When the (110) surface plane of tetragonal tungsten monoboride (5.5 Å film) is calculated with r2SCAN, the electron work function is 4.71 eV.
When a 2D slab of VTeSe in P3m1, trigonal (3 layers) is calculated with LDA, the net magnetization is 0.14 Bohr magnetons per atom.
We ran PBE0 on ordered In0.5Ga0.5P in Cm, monoclinic and found that its computed bandgap is 2.33 eV. Experimentally, In0.5Ga0.5P (phase not stated) has a band gap of 1.8 eV.
When the (010) surface plane of Sc2InN3 in Immm, orthorhombic (6.9 Å film) is calculated with PBE, the VBM depth below vacuum is 4.05 eV.
When ordered Sc0.5Al0.5N in P3m1, trigonal is calculated with SevenNet-0 (machine-learned potential), the atomic volume is 12.5 Å³/atom.
When ordered In0.75Ga0.25Se in Pm, monoclinic is calculated with r²SCAN+D4, the computed lowest direct band-gap energy E_dir is 0.737 eV.
When the (001) surface plane of LaTiGe2 in Cmcm, orthorhombic (4.1 Å film) is calculated with r2SCAN, the density of states N(E) averaged over approximately EF ± 0.2 eV is 1.094 states/eV per atom.
We ran PBEsol on the neutral Se vacancy in ordered PbS0.75Se0.25 in R-3m, rhombohedral (32-atom cell) and found that its average nearest-neighbor outward relaxation at the defect site is -0.085 Å and its maximum host-atom displacement is 0.141 Å.
We ran PBE on the (10-10) surface plane of Au5CuSn6 in P-3m1, trigonal (3.8 Å film) and found that its surface energy per unit area is 0.46 J m⁻².
We ran PBEsol on MoSi2-type Zr2Pd in I4/mmm, tetragonal and found that its E_f is -0.49 eV atom⁻¹.
When a sheet of NbSeTe in P63mc (3 layers) is calculated with PBE+D3(BJ), the mean distance to the closest neighbouring atom is 2.657 Å, the thickness between the outermost atoms is 16.68 Å and the average layer spacing d_avg is 6.575 Å.
We ran PBE on the (110) surface plane of molybdenum (11.1 Å film) and found that its surface energy per unit area is 2.86 J m⁻². In experiments on Mo (bcc, Im-3m), the mean surface energy is 2.2 J/m².